First-principles data

## Au4Ag2Cd3 (space group C2/m, monoclinic)
PET-OMAD-S (machine-learned potential) results
average volume per atom: 18 Å³ per atom

## RhPt5Ni4 (space group P4/mmm, tetragonal)
MACE-MPA-0 (machine-learned potential) results
average volume per atom: 14 Å³ per atom

## Ag2C2N2SeS (space group Pm, monoclinic)
PET-MAD-S 1.6 (machine-learned potential) results
average volume per atom: 24 Å³ per atom

## Cs2GeClBr3 (space group Immm, orthorhombic)
PET-OMAD-S (machine-learned potential) results
average volume per atom: 36 Å³ per atom

## MgZrCoIn (space group P4/nmm, tetragonal)
DFT-PBEsol results
average volume per atom: 18 Å³ per atom

## Lu4SiGeS2 (space group Cmmm)
PET-MAD-S 1.6 (machine-learned potential) results
average volume per atom: 21 Å³ per atom

## Zr3W2 (space group I4/mmm, tetragonal)
DFT-PBEsol results
average volume per atom: 19 Å³ per atom

## La6Sn3O2 (space group I4/mmm), +1.6% biaxial strain in the (001) plane
DFT-PBEsol results
average volume per atom: 29 Å³ per atom

## SiBi4Te7 (space group P-3m1, trigonal), under biaxial strain of +1.5% in the (0001) plane
r2SCAN+rVV10 results
average volume per atom: 34 Å³ per atom

## Na2LiCu3C6 (space group R32, rhombohedral)
DFT-r2SCAN results
average volume per atom: 18 Å³ per atom

## Ti2RuCoSb2 (space group R3m)
DFT-PBEsol results
average volume per atom: 18 Å³ per atom

## Hf4TiS4Se6 (space group P3m1, trigonal)
r2SCAN+rVV10 results
average volume per atom: 23 Å³ per atom